DFT results

We ran HSE06 on r2SCAN geometries on an In atom (bonded to 6 O at 2.05 to 2.50 Å) in amorphous InGaZnO$_{4}$ generated with a cooling rate of 270 K/ps (defect-free, quenched sample 2) (remark: such values missed their lab check, which had only other elements; a learned potential made the glass) and found that its C_Q(¹¹⁵In) is 216 MHz.